Relaxed structures from a DFT study of Ni at the Σ13 (510)[001] symmetric tilt grain boundary in bcc Mo

They can include metastable forms and reference structures, such as a clean host or a free molecule. Learned potentials proposed many of the starting structures, and made any amorphous part.

A bicrystal and its third vector (Mo126Ni), relaxed in r2SCAN:
127
Lattice="4.7262 8.0329 0.0003 -4.7262 8.0329 -0.0003 0.0018 -0.0001 26.5179" pbc="T T T"
Mo -3.149 6.818 0
Mo 0.001 6.818 0
Mo 3.151 6.818 0
Mo -3.149 9.969 0
Mo 0.001 9.968 0
Mo 3.151 9.969 0
Mo 0.001 3.775 1.27
Mo -1.574 11.81 1.27
Mo 1.576 11.81 1.269
Mo 0.001 0.574 1.607
Mo -1.573 8.609 1.609
Mo 1.576 8.609 1.609
Mo -1.574 5.628 2.198
Mo 1.576 5.628 2.198
Mo 0.001 13.658 2.203
Mo -3.15 10.49 2.978
Mo 0.001 10.49 2.981
Mo 3.152 10.49 2.978
Mo -3.149 7.409 3.462
Mo 0.001 7.411 3.463
Mo 3.152 7.409 3.462
Mo 0.001 4.347 4.177
Mo -1.575 12.379 4.176
Mo 1.577 12.379 4.176
Mo 0.001 1.224 4.739
Mo -1.574 9.261 4.746
Mo 1.576 9.261 4.746
Mo -1.575 6.185 5.336
Mo 1.577 6.185 5.336
Mo 0.001 14.215 5.341
Mo -1.576 3.087 5.99
Mo 1.578 3.087 5.99
Mo 0.001 11.122 5.999
Mo -3.148 8.035 6.604
Mo 0.001 8.036 6.606
Mo 3.15 8.035 6.605
Mo 0.001 4.953 7.214
Mo -1.574 12.983 7.21
Mo 1.576 12.983 7.21
Mo 0.001 1.846 7.84
Mo -1.572 9.884 7.874
Mo 1.575 9.884 7.874
Mo -1.574 6.81 8.465
Mo 1.577 6.81 8.465
Mo 0.001 14.842 8.469
Mo -1.577 3.693 9.015
Mo 1.579 3.693 9.015
Mo 0.001 11.723 9.039
Mo 0.002 8.648 9.761
Mo -3.141 8.657 9.751
Mo 3.145 8.657 9.751
Mo -3.164 5.592 10.232
Mo 0.001 5.577 10.247
Mo 3.167 5.592 10.232
Mo 0.001 2.408 10.882
Mo -1.567 10.439 11.013
Mo 1.569 10.439 11.013
Mo -1.563 7.441 11.635
Mo 1.568 7.442 11.636
Mo 0.002 15.505 11.63
Mo -1.651 4.297 11.911
Mo 1.654 4.298 11.909
Mo 0 12.292 11.978
Ni 0.003 3.104 13.259
Mo 0.003 6.029 13.259
Mo -3.157 6.096 13.259
Mo 3.163 6.096 13.259
Mo -3.11 9.22 13.258
Mo 0.003 9.222 13.259
Mo 3.116 9.22 13.261
Mo 0.006 12.292 14.541
Mo -1.648 4.298 14.609
Mo 1.658 4.297 14.607
Mo -1.561 7.442 14.882
Mo 1.57 7.441 14.883
Mo 0.004 15.505 14.888
Mo -1.563 10.439 15.505
Mo 1.573 10.439 15.505
Mo 0.005 2.408 15.636
Mo -3.16 5.592 16.287
Mo 0.005 5.577 16.271
Mo 3.17 5.592 16.287
Mo 0.005 8.648 16.757
Mo -3.138 8.657 16.766
Mo 3.148 8.657 16.767
Mo -1.573 3.693 17.503
Mo 1.583 3.693 17.503
Mo 0.005 11.723 17.479
Mo 0.005 14.842 18.049
Mo -1.57 6.81 18.053
Mo 1.58 6.81 18.053
Mo -1.569 9.884 18.644
Mo 1.579 9.884 18.644
Mo 0.005 1.846 18.678
Mo 0.005 4.953 19.304
Mo -1.57 12.983 19.308
Mo 1.58 12.983 19.308
Mo -3.144 8.035 19.913
Mo 0.005 8.036 19.912
Mo 3.154 8.035 19.914
Mo -1.572 3.087 20.528
Mo 1.582 3.087 20.528
Mo 0.005 11.122 20.519
Mo -1.571 6.185 21.182
Mo 1.581 6.185 21.182
Mo 0.005 14.215 21.178
Mo 0.005 1.224 21.78
Mo -1.57 9.261 21.772
Mo 1.58 9.261 21.772
Mo 0.005 4.347 22.341
Mo -1.571 12.379 22.342
Mo 1.581 12.379 22.342
Mo -3.146 7.409 23.056
Mo 0.005 7.41 23.055
Mo 3.155 7.409 23.057
Mo -3.146 10.49 23.539
Mo 0.005 10.49 23.537
Mo 3.156 10.49 23.54
Mo -1.57 5.628 24.32
Mo 1.58 5.628 24.32
Mo 0.005 13.658 24.315
Mo 0.005 0.574 24.912
Mo -1.57 8.609 24.909
Mo 1.579 8.609 24.909
Mo 0.005 3.775 25.248
Mo -1.57 11.81 25.249
Mo 1.58 11.81 25.249

A bicrystal and its third vector (Mo42Ni), relaxed in r2SCAN:
43
Lattice="3.1508 0 -0.0001 -1.5754 8.0329 0.0015 -0.0008 0.0048 26.7022" pbc="T T T"
Mo 1.576 1.934 0.001
Mo -0.001 3.781 1.269
Mo 0 0.578 1.609
Mo 1.575 5.631 2.202
Mo 1.575 2.462 2.977
Mo 0 7.414 3.463
Mo 0 4.351 4.176
Mo 0 1.231 4.742
Mo 1.575 6.191 5.341
Mo 1.575 3.095 5.989
Mo 1.575 0.009 6.608
Mo 0 4.959 7.213
Mo 0 1.851 7.854
Mo 1.575 6.819 8.474
Mo 1.575 3.701 9.012
Mo 1.575 0.625 9.778
Mo 0 5.606 10.252
Mo 0 2.413 10.922
Mo 1.575 7.442 11.702
Mo 1.575 4.345 11.918
Mo 1.574 1.101 13.342
Ni 0 3.077 13.351
Mo 0 6.016 13.352
Mo 1.575 4.346 14.788
Mo 1.575 7.445 14.999
Mo -0.001 2.415 15.782
Mo -0.001 5.611 16.451
Mo 1.575 0.63 16.925
Mo 1.575 3.706 17.693
Mo 1.575 6.824 18.229
Mo -0.001 1.856 18.85
Mo -0.001 4.965 19.491
Mo 1.575 0.015 20.095
Mo 1.575 3.101 20.715
Mo 1.575 6.198 21.363
Mo -0.001 1.238 21.961
Mo -0.001 4.358 22.527
Mo -0.001 7.421 23.241
Mo 1.575 2.469 23.725
Mo 1.575 5.637 24.504
Mo -0.001 0.586 25.094
Mo -0.001 3.785 25.435
Mo 0.001 6.822 26.698
